SrCaN2 [C2/m]
functional: r²SCAN
elastic stiffness C46: -6.1 GPa

Rb2CoCrSe4 [Fddd]
functional: r2SCAN+rVV10 shifted to the HSE06 gap
refractive index n (λ → ∞): 2.65
high-frequency dielectric constant ε_∞: 7.03
index of refraction n for 589 nm light: 2.60
birefringence in the long-wavelength limit: 0.807
optical anisotropy Δn (589 nm): 0.683
direct-transition absorption onset at α = 1 × 10⁴ cm⁻¹: 1.28 eV

Cs₂Li₂HfTe₄ (cesium lithium hafnium telluride) [C222, No. 21]
functional: r2SCAN+rVV10
theoretical lowest direct bandgap: 2.30 eV
theoretical electronic band gap E_g with SOC included: 2.07 eV

RhPd2Al3 [P-3m1]
functional: r²SCAN
reflectivity (450 nm): 30 %
reflectivity (550 nm): 40 %
reflectivity (633 nm): 59 %
reflectivity (650 nm): 62 %